thermal ALD of Mo on Mo(110) using MoCp2Cl2 followed by (CH₃)₃CNH₂, doses: 10 Pa for 2 s then 100 Pa for 10 s, with 5 s purges by a mean-field microkinetic model on RPBE//rev-vdW-DF2 (worse than guessing on published processes) (remark: this model missed its lab check; the precursor already loosens a ligand as it lands; the model has no sink for the precursor's carbon, so any that stays limits growth; no growth of Mo, with solid C favoured; that may be false, as this functional puts deposition too far uphill) -> net Mo growth per cycle (100 °C) 0.00 atoms/nm², net Mo growth per cycle (200 °C) 0.00 atoms/nm², net Mo growth per cycle (300 °C) 0.00 atoms/nm², net Mo growth per cycle (400 °C) 0.00 atoms/nm²